Calculated properties

tetragonal Au4Ca2SnZn3 (P-4m2) / r²SCAN / reflectance (450 nm): 71 % / reflectance (550 nm): 74 % / reflectance (633 nm): 72 % / reflectance (650 nm): 72 %
rhombohedral AlPt6Zn8 (R-3) / r²SCAN / reflectance (450 nm): 59 % / reflectance (550 nm): 54 % / reflectance (633 nm): 66 % / reflectance (650 nm): 70 %